| compound | space group | functional | result |
|---|---|---|---|
| chalcopyrite magnesium silicon arsenide | - | PET-OMAD-S (machine-learned potential) | shear modulus (Hill average) 23.32 GPa; Young's modulus (Hill average) 61.91 GPa; elastic constant C11 89.62 GPa; elastic constant C12 44.64 GPa; elastic constant C13 52.71 GPa; elastic constant C33 64.35 GPa |
| pyrochlore cadmium pyrotantalate | - | MACE-MPA-0 (machine-learned potential) | shear modulus (Hill average) 84.15 GPa; Young's modulus (Hill average) 215.6 GPa; elastic constant C11 268.8 GPa; elastic constant C12 112.0 GPa; elastic constant C44 88.22 GPa; Poisson's ratio (Hill average) 0.281 |
| InY₃Al₂N₆ | P3m1 | SevenNet-0 (machine-learned potential) | shear modulus (Hill average) 36.42 GPa; Young's modulus (Hill average) 99.37 GPa; elastic constant C11 174.7 GPa; elastic constant C12 96.56 GPa; elastic constant C13 98.52 GPa; elastic constant C33 161.4 GPa |
| Cs₂SrSnCl₆ | P4/mmm | PET-OMAD-S (machine-learned potential) | shear modulus (Hill average) 10.43 GPa; Young's modulus (Hill average) 27.24 GPa; elastic constant C11 55.50 GPa; elastic constant C12 7.21 GPa; elastic constant C13 7.57 GPa; elastic constant C33 54.49 GPa |
| ordered Ba₀.₈₇₅Ca₀.₁₂₅SnO₃ | Pm-3m | rigid-ion Morse (force field) | shear modulus (Hill average) 91.05 GPa; Young's modulus (Hill average) 228.3 GPa; elastic constant C11 269.4 GPa; elastic constant C12 97.04 GPa; elastic constant C44 94.44 GPa; Poisson's ratio (Hill average) 0.254 |
| CrFe₂Co₂Ni₇ | P-4m2 | MEAM (force field) | shear modulus (Hill average) 82.27 GPa; Young's modulus (Hill average) 215.7 GPa; elastic constant C11 270.3 GPa; elastic constant C12 152.0 GPa; elastic constant C13 150.4 GPa; elastic constant C33 262.6 GPa |
| ordered Si₀.₅Ge₀.₅ | P6₃/mmc | SevenNet-l3i5 (machine-learned potential) | shear modulus (Hill average) 22.37 GPa; Young's modulus (Hill average) 61.85 GPa; energy relative to the Cm structure 253.5 meV/atom |
| FeAg | P4/mmm | MACE-MPA-0 (machine-learned potential) | shear modulus (Hill average) 49.51 GPa; Young's modulus (Hill average) 131.9 GPa; elastic constant C11 247.4 GPa; elastic constant C12 60.56 GPa; elastic constant C13 103.0 GPa; elastic constant C33 162.0 GPa |
| ReMnAl₂Pb₂ | P-4m2 | PET-OMat-S (machine-learned potential) | shear modulus (Hill average) 40.57 GPa; Young's modulus (Hill average) 102.7 GPa; elastic constant C11 142.2 GPa; elastic constant C12 48.28 GPa; elastic constant C13 39.65 GPa; elastic constant C33 120.0 GPa |
| Ba₂SnRuO₆ | C2/m | MACE-MPA-0 (machine-learned potential) | shear modulus (Hill average) 56.08 GPa; Young's modulus (Hill average) 145.2 GPa; Poisson's ratio (Hill average) 0.294; longitudinal speed of sound in a polycrystal 5.349 km/s; transverse speed of sound in a polycrystal 2.886 km/s; elastic Debye temperature 392.8 K |
| InN | P63/mmc | rev-vdW-DF2 | shear modulus (Hill average) 37.16 GPa; Young's modulus (Hill average) 103.2 GPa; energy relative to the wurtzite structure 338.2 meV/atom; Poisson's ratio (Hill average) 0.389 |
| RuCoAl₂ | P4mm | MACE-MPA-0 (machine-learned potential) | shear modulus (Hill average) 115.3 GPa; Young's modulus (Hill average) 286.9 GPa; elastic constant C11 319.2 GPa; elastic constant C12 119.4 GPa; elastic constant C13 114.6 GPa; elastic constant C33 344.8 GPa |